DFT results

Compound; Symmetry; Case; observed; Functional; Remark; Result
ZnAlNO; Pca21; -; -; MACE-MPA-0 (machine-learned potential); -; E_f -1.56 eV atom⁻¹
Pd3S; Cmcm; point defect Te_S, doped with 25% tellurium; -; HSE; -; density of states within about 0.4 eV of the Fermi energy 0.294 states/eV per atom
MgYAg6; C2/m; Pb substituting for Ag (next to 8 Ag, 3 Mg and 1 Y), 8.33% Pb; -; r²SCAN; -; "cell length a 9.460 Å; lattice parameter b 4.401 Å; lattice parameter c 8.374 Å; mean distance between the dopant and its 12 nearest neighbours 3.079 Å; change in average atomic volume 3.707 %"
Pt7Cu; Fm-3m; point defect Na_Cu, substituted fraction x = 1/4; -; HISS; -; density of states within about 0.4 eV of the Fermi energy 0.762 states/eV per atom
Ti8CN4; P-4m2; -; -; DFT-LDA; -; density of states within about 0.4 eV of the Fermi energy 0.541 states/eV per atom
LaFeCN; P4/nmm; (100) surface, 5.4 Å film; -; MS1; -; work function Φ 2.70 eV
MnFe3Co3Pt; P4mm; Ag substituting for Mn, 1 in 4; -; PET-OMat-S (machine-learned potential); not the ground state; substitution energy 1.03 eV
V4Pd5; -; (001)-cut slab, thickness ≈ 7 Å, Ni substituted for the outermost Pd; -; GGA-PBEsol; -; theoretical band gap E_g 0.00 eV
NbMoN2; P-31m; -; -; vdW-DF-cx; -; density of states within about 0.4 eV of the Fermi energy 0.430 states/eV per atom
U2O2Te; I4/mmm; -; -; MS-B86bl; doubtful; "density of states within about 0.2 eV of the Fermi energy 1.651 states/eV per atom; degree of spin polarisation around E_F 98.78 %"
FeCoPtNi; R3m; -; -; MACE-MPA-0 (machine-learned potential); doubtful: the cell is unstable against strain in DFT; "stiffness matrix element C44 56.98 GPa; Poisson's ratio (Hill) 0.327; polycrystalline longitudinal elastic wave velocity v_l 4.919 km/s; polycrystalline shear wave velocity 2.493 km/s; Debye temperature from elastic constants 355.6 K"
AgNCO; P21/m; point defect Se_N, substituted fraction x = 1/12; -; r²SCAN+D3(BJ); -; substitution energy 2.89 eV
L12 ZrAl3; Pm-3m; (111) surface, 11.8 Å film; -; DFT-LDA; -; density of states within about 0.2 eV of the Fermi energy 0.315 states/eV per atom
Ba4OBr6; P63mc; point defect Sr_Ba (10-fold site), substituted fraction x = 1/16; -; r²SCAN; -; "theoretical largest E_g near the Fermi energy 4.983 eV; theoretical gap between the highest occupied and lowest unoccupied levels 4.983 eV"
SnTeS4; -; point defect Ta_Sn in a sheet, substituted fraction x = 1/12; -; rMS-RPBEl; -; IP 5.35 eV
Li8Rh4Al3Ga; P-43m; -; -; SCAN+rVV10; -; "density of states within about 0.4 eV of the Fermi energy 0.279 states/eV per atom; mixing enthalpy with respect to F-43m Li2RhGa and F-43m Li2RhAl -1.309 meV/atom"
FrHO; Cmc21; point defect S_O, doped with 25% sulfur; -; HSE; -; "theoretical largest E_g near the Fermi energy 2.457 eV; theoretical gap between the highest occupied and lowest unoccupied levels 2.457 eV"
Na2CrF4(010) surface; P21/c; film thickness 14.0 Å; -; vdW-DF-C09; doubtful: it includes the strain energy of another functional's geometry; specific surface energy 0.60 J/m2
dizirconium carbide; R-3m; -; -; r²SCAN+rVV10; -; "density of states within about 0.2 eV of the Fermi energy 0.547 states/eV per atom; Fermi velocity averaged over the Fermi surface 3.950 10⁵ m/s"
In5AlN2As4; P3m1; Sn substituting for As (site 1 of 4), 1 in 12; -; GGA-PBEsol; -; density of states within about 0.4 eV of the Fermi energy 0.148 states/eV per atom
MgRu2Ge2(100) surface; I4/mmm; film thickness 8.4 Å; -; r²SCAN; -; density of states within about 0.2 eV of the Fermi energy 0.467 states/eV per atom
wurtzite zinc monoselenide; P63mc; point defect Pt_Zn, substituted fraction x = 1/18; undoped ZnSe (wurtzite, P63mc): band gap = 2.8 eV; HSE; doubtful; theoretical largest E_g near the Fermi energy 1.039 eV
Ta3W5; R32; -; -; r²SCAN; -; mean atomic volume 16.9 Å³ per atom
Mg14AgIn; P4/mmm; point defect N_i^0, 32-atom cell, chemical potentials of the pure elements; -; GGA-PBEsol; -; defect formation enthalpy ΔH_f -1.40 eV